OSG (SiCOH) with one methyl group per Si atom (modeled as Si22C22O33H66), reaction Si-O + NH3 → Si-NH2 + H-O of one molecule with one Si-O bond, one bond chosen for a low TS, 1.63 Å long, coordination 3 O + 1 C at the attacked Si and 2 Si at the leaving O, angle at that O 140°; PBE0-D3(BJ) on r²SCAN+rVV10 geometries (remark: not checked against measurements; the glass is a bond-switching model; other bonds change too); energy of the pre-reaction complex relative to the gas-phase molecule and the bare glass: 0.14 eV